## a free-standing (100) film of 6 cation layers cut from polar orthorhombic (Pca21) Hf0.5Zr0.5O2, polar axis c, Hf and Zr in alternate planes, 1×2 cell, bare, doped with 1 Ge for Hf per 51 Å² cell, dopants in the second cation layer at the face with the lower vacuum level before doping
r2SCAN+rVV10 results
remark: this method missed its lab check; includes the doped film's leaving its phase with the dopants in the middle
segregation energy from the film's middle (negative if favorable): -0.025 eV per Ge